Simulation summary

As_Si at the Σ11 (113)[1-10] symmetric tilt grain boundary in CaF2-type NiSi$_2$, areal solute density 1/0.72 nm⁻² by DFT (r2SCAN) (remark: not checked against measurements) → lowest segregation energy, referenced to a substitutional site in bulk NiSi$_2$ (negative values favour segregation) -0.58 eV